First-principles data

ordered Mg0.5Hg0.5Te [P-4m2, no. 115]
functional: r²SCAN+rVV10
B/G ratio: 3.12
P-wave velocity VP: 3.14 km s⁻¹
transverse sound velocity: 1.49 km s⁻¹
average sound velocity: 1.68 km s⁻¹
Debye temperature θD: 154 K
minimum lattice thermal conductivity: 0.32 W/mK

Sr2GeSb2 [P21/c]
functional: r²SCAN+rVV10
B/G ratio: 1.57
P-wave velocity VP: 3.64 km s⁻¹
transverse sound velocity: 2.14 km s⁻¹
average sound velocity: 2.37 km s⁻¹
Debye temperature θD: 222 K
minimum lattice thermal conductivity: 0.44 W/mK